Computed values

Compound & Theory & Remark & Thermochemical onset at 0 K [eV] \\
\hline
the gas-phase ion-pair formation e⁻ + SiEt(NMe2)3 → SiEt(NMe2)2⁺ + NMe2⁻ + e⁻ & B2GP-PLYP-D3(BJ)//ωB97X-D3(BJ) & not checked against measurements & 8.69 \\